GGA-PBEsol gives cubic Mg$_3$ZnS$_4$ in P-43m a theoretical smallest direct gap of 2.857 eV. evGW0@PBEsol gives monoclinic C$_5$H$_5$ClIN in P2$_1$/m a theoretical smallest direct gap of 4.908 eV.